Relaxed structures from a DFT study of Ta at the coincidence interface of Mo(110) with Si-terminated 3C-SiC(111)

They can include metastable forms and reference structures, such as a clean host or a free molecule. Learned potentials proposed many of the starting structures, and made any amorphous part.

A slab (C40Mo69Si40Ta, net moment 2 μB), relaxed in r2SCAN with the first 32 atoms held:
150
Lattice="-2.7286 7.7175 0 -10.9142 0 0 0 0 34.14" pbc="T T F"
Si -5.492 0.038 13.994
Si -0.035 0.038 13.994
Si -10.912 3.148 14.042
Si -5.455 3.148 14.042
Si -8.202 4.701 14.045
Si -2.745 4.701 14.045
Si -10.917 6.227 13.978
Si -5.46 6.227 13.978
Si -8.182 1.572 14.055
Si -2.725 1.572 14.055
C -7.278 0.025 14.513
C -1.821 0.025 14.513
C -10.006 4.699 14.537
C -4.549 4.699 14.537
C -12.711 6.24 14.628
C -7.254 6.24 14.628
C -7.26 3.145 14.731
C -1.803 3.145 14.731
C -10.028 1.592 14.758
C -4.571 1.592 14.758
Mo -12.339 5.031 16.548
Mo -6.882 5.031 16.548
Mo -11.343 2.441 16.65
Mo -8.581 2.448 16.601
Mo -5.886 2.441 16.65
Mo -3.124 2.448 16.601
Mo -13.046 7.61 16.584
Mo -10.358 7.602 16.65
Mo -7.589 7.61 16.584
Mo -4.901 7.602 16.65
Mo -9.587 5.02 16.657
Mo -4.13 5.02 16.657
Si -5.511 0.049 6.502
Si -0.054 0.049 6.502
Si -8.242 1.587 6.505
Si -2.785 1.587 6.505
Si -10.969 3.136 6.501
Si -5.512 3.136 6.501
Si -8.239 4.677 6.5
Si -2.781 4.677 6.5
Si -10.966 6.224 6.502
Si -5.509 6.224 6.502
C -7.318 0.047 7.098
C -1.861 0.047 7.098
C -10.051 1.594 7.099
C -4.594 1.594 7.099
C -7.324 3.131 7.096
C -1.867 3.131 7.096
C -10.049 4.68 7.095
C -4.592 4.68 7.095
C -12.776 6.221 7.094
C -7.318 6.221 7.094
Si -7.311 0.047 8.998
Si -1.854 0.047 8.998
Si -10.044 1.594 9.001
Si -4.587 1.594 9.001
Si -7.317 3.132 8.998
Si -1.86 3.132 8.998
Si -10.041 4.679 8.997
Si -4.584 4.679 8.997
Si -12.766 6.221 8.996
Si -7.309 6.221 8.996
C -9.122 0.054 9.605
C -3.665 0.054 9.605
C -6.401 1.59 9.619
C -0.944 1.59 9.619
C -9.128 3.138 9.62
C -3.671 3.137 9.62
C -11.852 4.671 9.606
C -6.395 4.671 9.606
C -9.117 6.221 9.611
C -3.66 6.221 9.611
Si -3.655 0.05 11.498
Si -9.112 0.05 11.498
Si -6.395 1.593 11.516
Si -0.937 1.593 11.516
Si -9.121 3.14 11.52
Si -3.664 3.14 11.52
Si -11.844 4.675 11.501
Si -6.387 4.675 11.5
Si -9.115 6.217 11.507
Si -3.658 6.217 11.507
C -10.913 0.053 12.111
C -5.456 0.053 12.111
C -8.213 1.605 12.144
C -2.756 1.604 12.143
C -10.937 3.124 12.139
C -5.48 3.124 12.139
C -8.185 4.675 12.132
C -2.728 4.675 12.132
C -10.934 6.219 12.082
C -5.477 6.219 12.082
Mo -9.496 1.161 18.833
Mo -6.76 1.18 18.794
Mo -4.039 1.162 18.834
Mo -1.301 1.179 18.792
Mo -10.44 3.725 18.785
Mo -7.705 3.748 18.821
Mo -4.985 3.727 18.782
Mo -2.247 3.747 18.821
Mo -11.345 6.3 18.823
Mo -8.59 6.314 18.837
Mo -5.891 6.302 18.825
Mo -3.131 6.313 18.838
Mo -11.333 2.455 21.037
Mo -8.602 2.453 21.035
Mo -5.869 2.454 21.039
Mo -3.146 2.452 21.016
Mo -12.227 5.018 21.044
Mo -6.778 5.022 21.032
Mo -4.049 5.032 21.05
Mo -13.145 7.599 21.025
Mo -7.699 7.602 21.041
Mo -9.511 5.038 21.054
Mo -10.42 7.588 21.061
Mo -4.964 7.594 21.058
Mo -1.323 1.171 23.25
Mo -9.514 1.172 23.271
Mo -6.783 1.151 23.267
Mo -4.058 1.157 23.274
Mo -7.692 3.74 23.273
Mo -4.963 3.732 23.261
Mo -2.225 3.75 23.275
Mo -10.413 3.755 23.284
Mo -11.331 6.325 23.285
Mo -8.594 6.301 23.282
Mo -5.877 6.313 23.254
Mo -3.136 6.308 23.259
Mo -11.311 2.465 25.493
Mo -8.583 2.453 25.489
Mo -5.879 2.456 25.483
Mo -3.134 2.459 25.509
Mo -12.242 5.041 25.542
Mo -9.518 5.034 25.521
Mo -6.795 5.033 25.509
Mo -4.06 5.037 25.478
Mo -13.136 7.597 25.501
Mo -10.41 7.587 25.489
Mo -7.687 7.588 25.54
Mo -4.952 7.594 25.476
Mo -1.297 1.132 27.622
Mo -9.596 1.238 27.606
Ta -6.766 1.227 27.638
Mo -3.973 1.197 27.576
Mo -10.384 3.617 27.572
Mo -7.63 3.711 27.614
Mo -2.283 3.736 27.569
Mo -5.022 3.771 27.632
Mo -5.761 6.294 27.64
Mo -3.253 6.33 27.629

A slab (C40Mo70Si40Ta, net moment 2.8 μB), relaxed in r2SCAN with the first 32 atoms held:
151
Lattice="-2.7286 7.7175 0 -10.9142 0 0 0 0 34.14" pbc="T T F"
Si -5.492 0.038 13.994
Si -0.035 0.038 13.994
Si -10.912 3.148 14.042
Si -5.455 3.148 14.042
Si -8.202 4.701 14.045
Si -2.745 4.701 14.045
Si -10.917 6.227 13.978
Si -5.46 6.227 13.978
Si -8.182 1.572 14.055
Si -2.725 1.572 14.055
C -7.278 0.025 14.513
C -1.821 0.025 14.513
C -10.006 4.699 14.537
C -4.549 4.699 14.537
C -12.711 6.24 14.628
C -7.254 6.24 14.628
C -7.26 3.145 14.731
C -1.803 3.145 14.731
C -10.028 1.592 14.758
C -4.571 1.592 14.758
Mo -12.339 5.031 16.548
Mo -6.882 5.031 16.548
Mo -11.343 2.441 16.65
Mo -8.581 2.448 16.601
Mo -5.886 2.441 16.65
Mo -3.124 2.448 16.601
Mo -13.046 7.61 16.584
Mo -10.358 7.602 16.65
Mo -7.589 7.61 16.584
Mo -4.901 7.602 16.65
Mo -9.587 5.02 16.657
Mo -4.13 5.02 16.657
Ta -1.094 1.726 4.765
Si -5.519 0.044 6.488
Si -0.074 0.101 6.453
Si -8.257 1.592 6.536
Si -2.829 1.562 6.511
Si -10.924 3.133 6.498
Si -5.522 3.14 6.487
Si -8.23 4.686 6.482
Si -2.78 4.666 6.496
Si -10.972 6.234 6.469
Si -5.498 6.242 6.527
C -12.793 6.239 7.037
C -7.322 0.047 7.087
C -4.619 1.594 7.09
C -7.325 3.139 7.09
C -1.862 3.122 7.095
C -10.044 4.693 7.068
C -4.589 4.677 7.079
C -7.315 6.226 7.086
C -1.877 0.041 7.159
C -10.025 1.598 7.173
Si -7.314 0.047 8.994
Si -1.854 0.049 9.024
Si -10.039 1.594 9.032
Si -4.592 1.594 9.002
Si -7.319 3.137 8.997
Si -1.852 3.121 8.995
Si -10.04 4.681 8.985
Si -4.58 4.679 8.993
Si -12.772 6.228 8.971
Si -7.306 6.224 8.994
C -9.121 0.046 9.607
C -3.67 0.057 9.612
C -6.404 1.592 9.613
C -0.942 1.591 9.638
C -9.127 3.146 9.626
C -3.668 3.136 9.611
C -11.855 4.675 9.583
C -6.392 4.674 9.599
C -9.117 6.221 9.601
C -3.657 6.219 9.61
Si -9.111 0.045 11.499
Si -3.658 0.051 11.502
Si -6.396 1.594 11.515
Si -0.938 1.595 11.526
Si -9.119 3.145 11.523
Si -3.662 3.139 11.517
Si -11.844 4.676 11.491
Si -6.385 4.676 11.499
Si -9.115 6.216 11.504
Si -3.654 6.215 11.507
C -10.912 0.052 12.112
C -5.459 0.053 12.11
C -8.214 1.605 12.14
C -2.758 1.605 12.145
C -10.936 3.128 12.138
C -5.479 3.124 12.134
C -8.182 4.677 12.13
C -2.726 4.673 12.127
C -10.932 6.217 12.079
C -5.475 6.22 12.079
Mo -9.496 1.16 18.832
Mo -6.761 1.178 18.795
Mo -4.041 1.159 18.834
Mo -1.302 1.176 18.792
Mo -10.442 3.724 18.786
Mo -7.707 3.745 18.821
Mo -4.987 3.726 18.782
Mo -2.249 3.745 18.821
Mo -11.346 6.298 18.823
Mo -8.592 6.312 18.837
Mo -5.893 6.299 18.826
Mo -3.132 6.312 18.839
Mo -8.604 2.45 21.035
Mo -3.147 2.45 21.014
Mo -11.334 2.45 21.037
Mo -5.872 2.45 21.037
Mo -12.23 5.015 21.045
Mo -6.783 5.021 21.029
Mo -13.149 7.593 21.026
Mo -7.703 7.6 21.042
Mo -9.512 5.035 21.052
Mo -4.053 5.027 21.051
Mo -10.423 7.584 21.06
Mo -4.968 7.591 21.059
Mo -1.328 1.166 23.25
Mo -6.786 1.148 23.275
Mo -9.514 1.164 23.275
Mo -4.065 1.155 23.276
Mo -7.694 3.735 23.273
Mo -4.963 3.732 23.254
Mo -2.229 3.745 23.274
Mo -10.419 3.75 23.279
Mo -11.332 6.318 23.285
Mo -8.604 6.298 23.287
Mo -5.882 6.311 23.254
Mo -3.139 6.305 23.256
Mo -8.603 2.449 25.471
Mo -5.891 2.443 25.494
Mo -3.146 2.449 25.511
Mo -11.316 2.456 25.494
Mo -12.246 5.033 25.54
Mo -9.524 5.027 25.523
Mo -6.797 5.027 25.504
Mo -4.064 5.025 25.478
Mo -13.139 7.588 25.504
Mo -10.412 7.589 25.524
Mo -7.691 7.582 25.54
Mo -4.957 7.59 25.479
Mo -1.292 1.119 27.631
Mo -9.601 1.226 27.611
Mo -4 1.183 27.568
Mo -6.816 1.295 27.572
Mo -10.393 3.602 27.567
Mo -7.603 3.671 27.613
Mo -2.291 3.715 27.568
Mo -5.001 3.777 27.63
Mo -5.764 6.287 27.633
Mo -3.256 6.329 27.633

A slab (C40Mo70Si40Ta, net moment 1 μB), relaxed in r2SCAN with the first 32 atoms held:
151
Lattice="-2.7286 7.7175 0 -10.9142 0 0 0 0 34.14" pbc="T T F"
Si -5.492 0.038 13.994
Si -0.035 0.038 13.994
Si -10.912 3.148 14.042
Si -5.455 3.148 14.042
Si -8.202 4.701 14.045
Si -2.745 4.701 14.045
Si -10.917 6.227 13.978
Si -5.46 6.227 13.978
Si -8.182 1.572 14.055
Si -2.725 1.572 14.055
C -7.278 0.025 14.513
C -1.821 0.025 14.513
C -10.006 4.699 14.537
C -4.549 4.699 14.537
C -12.711 6.24 14.628
C -7.254 6.24 14.628
C -7.26 3.145 14.731
C -1.803 3.145 14.731
C -10.028 1.592 14.758
C -4.571 1.592 14.758
Mo -12.339 5.031 16.548
Mo -6.882 5.031 16.548
Mo -11.343 2.441 16.65
Mo -8.581 2.448 16.601
Mo -5.886 2.441 16.65
Mo -3.124 2.448 16.601
Mo -13.046 7.61 16.584
Mo -10.358 7.602 16.65
Mo -7.589 7.61 16.584
Mo -4.901 7.602 16.65
Mo -9.587 5.02 16.657
Mo -4.13 5.02 16.657
Ta -4.585 4.686 4.777
Si -5.508 0.049 6.513
Si -0.073 0.025 6.501
Si -8.242 1.586 6.504
Si -2.794 1.609 6.513
Si -10.968 3.134 6.5
Si -5.52 3.135 6.479
Si -8.215 4.678 6.5
Si -2.771 4.682 6.476
Si -10.966 6.223 6.505
Si -5.518 6.236 6.472
C -7.318 0.047 7.096
C -1.876 0.063 7.098
C -10.058 1.58 7.081
C -4.601 1.595 7.103
C -7.328 3.124 7.103
C -1.859 3.139 7.097
C -10.038 4.678 7.083
C -12.769 6.222 7.102
C -7.32 6.229 7.103
C -4.593 4.685 7.156
Si -7.311 0.047 8.999
Si -1.858 0.051 8.998
Si -10.047 1.591 8.994
Si -4.587 1.597 9.004
Si -7.317 3.132 9.001
Si -1.86 3.135 8.999
Si -10.038 4.679 8.993
Si -4.584 4.68 8.996
Si -12.766 6.222 8.999
Si -7.307 6.222 9.001
C -9.122 0.055 9.605
C -3.666 0.055 9.61
C -6.401 1.59 9.621
C -0.944 1.592 9.618
C -9.13 3.135 9.616
C -3.67 3.138 9.626
C -11.85 4.673 9.606
C -6.396 4.671 9.612
C -9.118 6.221 9.611
C -3.661 6.224 9.614
Si -3.654 0.05 11.499
Si -9.112 0.051 11.497
Si -6.394 1.594 11.517
Si -0.937 1.594 11.515
Si -9.122 3.139 11.518
Si -3.663 3.139 11.52
Si -11.843 4.675 11.5
Si -6.388 4.674 11.501
Si -9.115 6.217 11.507
Si -3.658 6.219 11.506
C -10.913 0.054 12.113
C -5.457 0.052 12.113
C -8.213 1.605 12.144
C -2.755 1.604 12.146
C -10.937 3.124 12.14
C -5.479 3.124 12.141
C -8.186 4.674 12.133
C -2.727 4.675 12.132
C -10.934 6.22 12.083
C -5.477 6.219 12.084
Mo -9.497 1.16 18.833
Mo -6.762 1.178 18.796
Mo -4.042 1.159 18.834
Mo -1.303 1.177 18.792
Mo -10.442 3.725 18.787
Mo -7.707 3.745 18.821
Mo -4.987 3.726 18.783
Mo -2.249 3.745 18.822
Mo -11.347 6.299 18.824
Mo -8.592 6.312 18.837
Mo -5.893 6.299 18.827
Mo -3.132 6.312 18.84
Mo -8.605 2.45 21.036
Mo -3.148 2.45 21.015
Mo -11.335 2.45 21.038
Mo -5.873 2.45 21.038
Mo -12.23 5.015 21.046
Mo -6.783 5.021 21.03
Mo -13.15 7.593 21.026
Mo -7.703 7.6 21.043
Mo -9.513 5.035 21.053
Mo -4.054 5.028 21.052
Mo -10.424 7.584 21.061
Mo -4.969 7.592 21.06
Mo -6.787 1.148 23.276
Mo -9.515 1.164 23.276
Mo -4.066 1.155 23.277
Mo -1.329 1.166 23.251
Mo -7.695 3.735 23.274
Mo -4.964 3.732 23.255
Mo -2.23 3.745 23.275
Mo -10.421 3.751 23.28
Mo -11.333 6.318 23.286
Mo -8.605 6.298 23.288
Mo -5.884 6.311 23.255
Mo -3.14 6.305 23.257
Mo -8.604 2.449 25.472
Mo -5.892 2.443 25.495
Mo -3.147 2.449 25.512
Mo -11.317 2.456 25.495
Mo -12.247 5.034 25.542
Mo -9.525 5.027 25.524
Mo -6.798 5.027 25.505
Mo -4.066 5.026 25.479
Mo -13.14 7.588 25.505
Mo -10.414 7.589 25.524
Mo -7.692 7.582 25.541
Mo -4.958 7.59 25.48
Mo -1.294 1.119 27.631
Mo -9.602 1.226 27.612
Mo -4.002 1.183 27.569
Mo -6.819 1.295 27.572
Mo -10.394 3.602 27.569
Mo -7.605 3.671 27.614
Mo -2.294 3.716 27.57
Mo -5.003 3.777 27.631
Mo -5.766 6.287 27.634
Mo -3.258 6.33 27.634

A slab (C40Mo69Si40Ta, net moment 9.8 μB), relaxed in r2SCAN with the first 32 atoms held:
150
Lattice="-2.7286 7.7175 0 -10.9142 0 0 0 0 34.14" pbc="T T F"
Si -5.492 0.038 13.994
Si -0.035 0.038 13.994
Si -10.912 3.148 14.042
Si -5.455 3.148 14.042
Si -8.202 4.701 14.045
Si -2.745 4.701 14.045
Si -10.917 6.227 13.978
Si -5.46 6.227 13.978
Si -8.182 1.572 14.055
Si -2.725 1.572 14.055
C -7.278 0.025 14.513
C -1.821 0.025 14.513
C -10.006 4.699 14.537
C -4.549 4.699 14.537
C -12.711 6.24 14.628
C -7.254 6.24 14.628
C -7.26 3.145 14.731
C -1.803 3.145 14.731
C -10.028 1.592 14.758
C -4.571 1.592 14.758
Mo -12.339 5.031 16.548
Mo -6.882 5.031 16.548
Mo -11.343 2.441 16.65
Mo -8.581 2.448 16.601
Mo -5.886 2.441 16.65
Mo -3.124 2.448 16.601
Mo -13.046 7.61 16.584
Mo -10.358 7.602 16.65
Mo -7.589 7.61 16.584
Mo -4.901 7.602 16.65
Mo -9.587 5.02 16.657
Mo -4.13 5.02 16.657
Si -5.509 0.049 6.498
Si -0.052 0.049 6.498
Si -8.241 1.59 6.499
Si -2.784 1.59 6.499
Si -10.969 3.135 6.499
Si -5.512 3.135 6.498
Si -8.238 4.678 6.498
Si -2.781 4.678 6.498
Si -10.966 6.221 6.497
Si -5.508 6.221 6.497
C -7.32 0.047 7.096
C -1.863 0.047 7.096
C -10.052 1.593 7.099
C -4.595 1.593 7.099
C -7.323 3.133 7.098
C -1.866 3.133 7.098
C -10.049 4.678 7.096
C -4.592 4.678 7.096
C -12.776 6.222 7.095
C -7.319 6.222 7.095
Si -7.312 0.047 8.998
Si -1.855 0.047 8.998
Si -10.045 1.594 9.001
Si -4.588 1.594 9.001
Si -7.317 3.133 8.999
Si -1.86 3.133 8.999
Si -10.041 4.678 8.998
Si -4.584 4.678 8.998
Si -12.767 6.221 8.997
Si -7.309 6.221 8.997
C -9.122 0.054 9.605
C -3.665 0.054 9.605
C -6.401 1.59 9.618
C -0.944 1.59 9.618
C -9.128 3.137 9.62
C -3.671 3.137 9.62
C -11.852 4.672 9.606
C -6.395 4.672 9.606
C -9.118 6.221 9.61
C -3.661 6.221 9.61
Si -9.111 0.05 11.498
Si -3.654 0.05 11.498
Si -6.395 1.593 11.516
Si -0.937 1.593 11.516
Si -9.121 3.14 11.52
Si -3.664 3.14 11.52
Si -11.844 4.675 11.501
Si -6.387 4.675 11.501
Si -9.115 6.217 11.507
Si -3.658 6.217 11.507
C -10.913 0.052 12.11
C -5.456 0.053 12.11
C -8.213 1.605 12.143
C -2.756 1.604 12.143
C -10.937 3.124 12.138
C -5.48 3.124 12.138
C -8.185 4.675 12.131
C -2.728 4.674 12.131
C -10.933 6.219 12.081
C -5.477 6.219 12.081
Mo -9.496 1.16 18.833
Mo -6.761 1.179 18.795
Mo -4.041 1.16 18.833
Mo -1.302 1.177 18.793
Mo -10.44 3.726 18.785
Mo -7.707 3.746 18.819
Mo -4.986 3.728 18.783
Mo -2.248 3.745 18.822
Mo -11.346 6.299 18.823
Mo -8.591 6.314 18.837
Mo -5.892 6.299 18.828
Mo -3.131 6.313 18.838
Mo -11.333 2.45 21.04
Mo -8.604 2.451 21.037
Mo -5.873 2.453 21.037
Mo -3.148 2.452 21.013
Mo -12.228 5.014 21.045
Mo -6.782 5.024 21.032
Mo -13.147 7.592 21.026
Mo -7.704 7.602 21.041
Mo -9.511 5.035 21.054
Mo -4.05 5.028 21.051
Mo -10.422 7.585 21.06
Mo -4.967 7.593 21.056
Mo -1.322 1.176 23.238
Mo -5.887 6.302 23.242
Mo -9.509 1.166 23.278
Mo -6.788 1.15 23.276
Mo -4.069 1.161 23.275
Mo -7.694 3.733 23.277
Mo -4.965 3.73 23.255
Mo -2.225 3.748 23.273
Mo -10.418 3.753 23.281
Mo -11.328 6.319 23.286
Mo -8.606 6.299 23.292
Mo -3.134 6.302 23.254
Mo -5.896 2.443 25.501
Mo -11.313 2.46 25.503
Mo -8.6 2.451 25.475
Mo -3.15 2.472 25.519
Mo -9.524 5.025 25.525
Mo -6.793 5.024 25.516
Mo -4.058 5.006 25.486
Mo -13.124 7.59 25.515
Mo -10.414 7.592 25.532
Mo -7.711 7.579 25.547
Ta -4.956 7.589 25.48
Mo -12.237 5.036 25.55
Mo -9.606 1.221 27.63
Mo -3.998 1.19 27.573
Mo -6.826 1.298 27.579
Mo -10.389 3.608 27.573
Mo -7.607 3.669 27.621
Mo -2.279 3.725 27.589
Mo -3.251 6.325 27.648
Mo -1.28 1.136 27.662
Mo -4.997 3.783 27.652
Mo -5.762 6.253 27.675

A slab (C40Mo69Si40Ta, net moment 9.8 μB), relaxed in r2SCAN with the first 32 atoms held:
150
Lattice="-2.7286 7.7175 0 -10.9142 0 0 0 0 34.14" pbc="T T F"
Si -5.492 0.038 13.994
Si -0.035 0.038 13.994
Si -10.912 3.148 14.042
Si -5.455 3.148 14.042
Si -8.202 4.701 14.045
Si -2.745 4.701 14.045
Si -10.917 6.227 13.978
Si -5.46 6.227 13.978
Si -8.182 1.572 14.055
Si -2.725 1.572 14.055
C -7.278 0.025 14.513
C -1.821 0.025 14.513
C -10.006 4.699 14.537
C -4.549 4.699 14.537
C -12.711 6.24 14.628
C -7.254 6.24 14.628
C -7.26 3.145 14.731
C -1.803 3.145 14.731
C -10.028 1.592 14.758
C -4.571 1.592 14.758
Mo -12.339 5.031 16.548
Mo -6.882 5.031 16.548
Mo -11.343 2.441 16.65
Mo -8.581 2.448 16.601
Mo -5.886 2.441 16.65
Mo -3.124 2.448 16.601
Mo -13.046 7.61 16.584
Mo -10.358 7.602 16.65
Mo -7.589 7.61 16.584
Mo -4.901 7.602 16.65
Mo -9.587 5.02 16.657
Mo -4.13 5.02 16.657
Si -5.509 0.048 6.498
Si -0.052 0.048 6.498
Si -8.241 1.59 6.499
Si -2.784 1.59 6.499
Si -10.969 3.135 6.498
Si -5.512 3.135 6.498
Si -8.238 4.677 6.498
Si -2.781 4.678 6.498
Si -10.965 6.221 6.496
Si -5.508 6.221 6.496
C -7.32 0.047 7.096
C -1.863 0.047 7.096
C -10.052 1.593 7.099
C -4.595 1.593 7.099
C -7.323 3.133 7.098
C -1.866 3.133 7.098
C -10.049 4.678 7.096
C -4.592 4.678 7.096
C -12.776 6.222 7.095
C -7.319 6.222 7.094
Si -7.312 0.047 8.998
Si -1.855 0.047 8.998
Si -10.045 1.594 9.001
Si -4.588 1.594 9.001
Si -7.317 3.133 8.999
Si -1.86 3.133 8.999
Si -10.041 4.678 8.998
Si -4.584 4.678 8.998
Si -12.767 6.221 8.997
Si -7.309 6.221 8.997
C -9.122 0.054 9.605
C -3.665 0.053 9.605
C -6.401 1.59 9.618
C -0.944 1.59 9.618
C -9.128 3.137 9.62
C -3.671 3.137 9.62
C -11.852 4.672 9.606
C -6.395 4.672 9.606
C -9.118 6.221 9.61
C -3.661 6.221 9.61
Si -3.654 0.05 11.498
Si -9.111 0.05 11.498
Si -6.395 1.593 11.516
Si -0.937 1.593 11.516
Si -9.121 3.14 11.52
Si -3.664 3.14 11.52
Si -11.844 4.675 11.501
Si -6.387 4.675 11.501
Si -9.115 6.217 11.507
Si -3.658 6.217 11.507
C -10.913 0.052 12.11
C -5.456 0.052 12.11
C -8.213 1.604 12.143
C -2.756 1.604 12.143
C -10.937 3.124 12.138
C -5.48 3.124 12.138
C -8.185 4.675 12.131
C -2.728 4.674 12.131
C -10.933 6.219 12.081
C -5.477 6.219 12.081
Mo -9.496 1.161 18.834
Mo -6.761 1.179 18.795
Mo -4.04 1.161 18.834
Mo -1.301 1.178 18.792
Mo -10.441 3.726 18.786
Mo -7.706 3.747 18.822
Mo -4.987 3.727 18.783
Mo -2.248 3.746 18.822
Mo -11.346 6.301 18.825
Mo -8.591 6.313 18.837
Mo -5.891 6.301 18.825
Mo -3.132 6.313 18.837
Mo -11.334 2.454 21.038
Mo -8.603 2.452 21.034
Mo -5.869 2.451 21.038
Mo -3.146 2.452 21.015
Mo -12.23 5.019 21.045
Mo -6.781 5.022 21.032
Mo -13.147 7.597 21.029
Mo -7.699 7.601 21.042
Mo -9.513 5.038 21.053
Mo -4.052 5.031 21.052
Mo -10.419 7.587 21.06
Mo -4.966 7.594 21.06
Mo -6.78 1.147 23.274
Mo -9.517 1.157 23.261
Mo -4.059 1.157 23.277
Mo -1.33 1.169 23.254
Mo -7.687 3.75 23.26
Mo -4.957 3.736 23.258
Mo -2.231 3.749 23.275
Mo -10.422 3.758 23.278
Mo -11.332 6.318 23.287
Mo -8.6 6.304 23.289
Mo -5.879 6.316 23.257
Mo -3.139 6.308 23.259
Mo -5.869 2.449 25.498
Mo -11.332 2.459 25.498
Ta -8.6 2.453 25.48
Mo -3.143 2.453 25.519
Mo -12.251 5.035 25.546
Mo -6.791 5.035 25.513
Mo -4.061 5.031 25.485
Mo -9.527 5.052 25.533
Mo -13.14 7.59 25.513
Mo -10.404 7.573 25.533
Mo -7.681 7.589 25.546
Mo -4.956 7.593 25.486
Mo -1.289 1.126 27.639
Mo -9.627 1.215 27.65
Mo -3.993 1.183 27.584
Mo -6.808 1.301 27.578
Mo -10.396 3.605 27.575
Mo -2.295 3.725 27.584
Mo -5 3.78 27.639
Mo -5.763 6.296 27.641
Mo -3.253 6.33 27.641
Mo -7.573 3.691 27.651

A slab (C40Mo69Si40Ta, net moment 9.8 μB), relaxed in r2SCAN with the first 32 atoms held:
150
Lattice="-2.7286 7.7175 0 -10.9142 0 0 0 0 34.14" pbc="T T F"
Si -5.492 0.038 13.994
Si -0.035 0.038 13.994
Si -10.912 3.148 14.042
Si -5.455 3.148 14.042
Si -8.202 4.701 14.045
Si -2.745 4.701 14.045
Si -10.917 6.227 13.978
Si -5.46 6.227 13.978
Si -8.182 1.572 14.055
Si -2.725 1.572 14.055
C -7.278 0.025 14.513
C -1.821 0.025 14.513
C -10.006 4.699 14.537
C -4.549 4.699 14.537
C -12.711 6.24 14.628
C -7.254 6.24 14.628
C -7.26 3.145 14.731
C -1.803 3.145 14.731
C -10.028 1.592 14.758
C -4.571 1.592 14.758
Mo -12.339 5.031 16.548
Mo -6.882 5.031 16.548
Mo -11.343 2.441 16.65
Mo -8.581 2.448 16.601
Mo -5.886 2.441 16.65
Mo -3.124 2.448 16.601
Mo -13.046 7.61 16.584
Mo -10.358 7.602 16.65
Mo -7.589 7.61 16.584
Mo -4.901 7.602 16.65
Mo -9.587 5.02 16.657
Mo -4.13 5.02 16.657
Si -5.509 0.049 6.497
Si -0.052 0.049 6.497
Si -8.241 1.59 6.498
Si -2.784 1.59 6.498
Si -10.969 3.135 6.498
Si -5.512 3.135 6.498
Si -8.238 4.678 6.497
Si -2.781 4.678 6.497
Si -10.965 6.221 6.496
Si -5.508 6.221 6.496
C -7.32 0.047 7.096
C -1.863 0.047 7.096
C -10.052 1.593 7.099
C -4.595 1.593 7.099
C -7.323 3.133 7.097
C -1.866 3.133 7.097
C -10.049 4.678 7.096
C -4.592 4.678 7.096
C -12.776 6.222 7.094
C -7.319 6.222 7.094
Si -7.312 0.047 8.997
Si -1.855 0.047 8.997
Si -10.045 1.594 9.001
Si -4.588 1.594 9.001
Si -7.317 3.133 8.999
Si -1.86 3.133 8.999
Si -10.041 4.678 8.998
Si -4.584 4.678 8.998
Si -12.767 6.221 8.997
Si -7.309 6.221 8.996
C -9.122 0.054 9.604
C -3.665 0.054 9.604
C -6.401 1.59 9.618
C -0.944 1.59 9.618
C -9.128 3.137 9.62
C -3.671 3.137 9.619
C -11.852 4.672 9.606
C -6.395 4.672 9.605
C -9.118 6.221 9.61
C -3.661 6.221 9.61
Si -9.111 0.05 11.498
Si -3.654 0.05 11.497
Si -6.395 1.593 11.515
Si -0.937 1.593 11.515
Si -9.121 3.14 11.52
Si -3.664 3.14 11.52
Si -11.844 4.675 11.501
Si -6.387 4.675 11.5
Si -9.115 6.217 11.506
Si -3.658 6.217 11.507
C -10.913 0.052 12.11
C -5.456 0.053 12.11
C -8.213 1.605 12.143
C -2.756 1.604 12.142
C -10.937 3.124 12.138
C -5.48 3.124 12.138
C -8.185 4.675 12.131
C -2.728 4.674 12.13
C -10.933 6.219 12.081
C -5.477 6.219 12.081
Mo -9.496 1.161 18.833
Mo -6.762 1.178 18.795
Mo -4.041 1.159 18.834
Mo -1.302 1.178 18.791
Mo -10.441 3.726 18.785
Mo -7.706 3.746 18.819
Mo -4.987 3.727 18.782
Mo -2.249 3.745 18.821
Mo -11.347 6.298 18.822
Mo -8.592 6.314 18.836
Mo -5.893 6.299 18.826
Mo -3.131 6.314 18.837
Mo -11.336 2.45 21.038
Mo -8.604 2.451 21.033
Mo -5.871 2.451 21.037
Mo -3.147 2.45 21.015
Mo -12.229 5.018 21.042
Mo -9.513 5.034 21.049
Mo -6.783 5.023 21.03
Mo -13.149 7.593 21.024
Mo -7.703 7.6 21.043
Mo -4.052 5.027 21.052
Mo -10.421 7.587 21.059
Mo -4.967 7.592 21.059
Mo -1.328 1.166 23.25
Mo -9.513 1.166 23.271
Mo -6.788 1.15 23.272
Mo -4.064 1.156 23.272
Mo -7.693 3.737 23.273
Mo -4.964 3.733 23.254
Mo -2.23 3.742 23.278
Mo -10.42 3.752 23.275
Mo -11.332 6.316 23.285
Mo -8.602 6.302 23.29
Mo -5.879 6.311 23.252
Mo -3.14 6.305 23.255
Mo -5.884 2.439 25.502
Mo -11.314 2.459 25.49
Mo -8.604 2.453 25.465
Mo -3.144 2.455 25.501
Mo -12.243 5.039 25.533
Mo -9.524 5.027 25.522
Mo -6.797 5.025 25.498
Mo -4.06 5.03 25.475
Mo -13.137 7.59 25.497
Mo -10.417 7.59 25.519
Mo -7.696 7.577 25.523
Mo -4.966 7.595 25.489
Mo -1.277 1.12 27.63
Mo -9.592 1.232 27.598
Mo -6.844 1.302 27.575
Mo -10.392 3.616 27.56
Mo -7.613 3.691 27.608
Mo -2.298 3.71 27.574
Mo -4.997 3.785 27.631
Mo -5.744 6.272 27.634
Mo -3.234 6.335 27.631
Ta -4.014 1.186 27.674
